Calculated properties

aqueous reaction HCl + [Si(OH)3(OIn(OH)3)]⁻ → Si(OH)4 + [InCl(OH)3]⁻, 1 M in pure H2O, no dissociation, no explicit solvent waters by LC-ωPBE-D3(BJ)/SMD//B3LYP-D4 (remark: checked against only a few measurements) -> Gibbs energy of reaction at 25 °C -73.1 kJ/mol
reaction of H2O with Ge(OH)3(NH2) in water to give NH3 and Ge(OH)4, 1 M in pure H2O, no dissociation, no explicit solvent waters by LC-ωPBE-D3(BJ)/SMD//B3LYP-D4 (remark: checked against only a few measurements) -> Gibbs energy of reaction at 25 °C -20.1 kJ/mol
the aqueous reaction H2O + SiH2(OH)(SiH2SiH3) → SiH2(OH)2 + Si2H6, undissociated molecules at 1 mol/L in pure water, no explicit solvent by ωB97M-V/C-PCM//B3LYP-D4 (remark: checked against only a few measurements) -> Gibbs energy of reaction at 25 °C -119.5 kJ/mol
Si(CH3)3(OSi(OH)3) + HF → SiF(CH3)3 + Si(OH)4 (in water), 1 M in pure H2O, no dissociation, no explicit solvent waters by r2SCAN-D4/SMD//B3LYP-D4 (remark: checked against only a few measurements; the continuum hydrates HF too weakly) -> Gibbs energy of reaction at 25 °C -41.7 kJ/mol